Simulation summary

Q: What does DFT (r2SCAN) give for V3GaC(110) surface (No. 63) (thickness t = 11.3 Å)?
A: The mean density of states in a window of roughly ±0.2 eV centred on E_F is 0.648 states/eV per atom.